First-principles data

Formula; Symmetry; Case; Method; Remark; Result
CdNaKTe₂; No. 119; constrained to the KNaHgTe₂ lattice; GW (G₀W₀@r2SCAN); -; calculated band gap 2.13 eV
TaGaSrS₅; No. 15; -; HSE06; doubtful: it includes the strain energy of another functional's geometry; heat of formation -1.23 eV atom⁻¹
TiPtZn; P4/nmm; -; PET-MAD-S 1.6 (machine-learned potential); -; bulk modulus 126 GPa
Co₃CdGe₂; No. 191; -; r2SCAN+rVV10; doubtful: it includes the strain energy of another functional's geometry; heat of formation 0.02 eV atom⁻¹